| formula | symmetry | functional | lowest optical phonon at the zone centre (negative if imaginary) [cm⁻¹] |
|---|---|---|---|
| Cs3NaMoWO8 | P3m1 | r2SCAN | 34.05 |